{"compound": "amorphous InGaZnO4 (cooled at 3 K/ps)", "system": "O atom (bonded to 1 In and 3 Zn; 2.66 Å from the defect) at interstitial H (charge -1; as H on metal; nearest metals Zn at 1.6 Å, Zn at 1.8 Å, Ga at 2.8 Å, Ga at 3.0 Å and In at 3.1 Å)", "method": "r²SCAN", "remark": "not checked against measurements; a learned potential made the glass; usually not the lowest form at this charge; without the cell's charged background, about 0.2 eV higher per unit of positive charge; with the core hole its sign may differ", "O 1s XPS binding energy shift (initial-state approximation) referenced to the mean of all O sites in the defect-free film [eV]": -0.21, "ΔEB(O 1s, initial state) with respect to the same site in the defect-free cell [eV]": -0.44}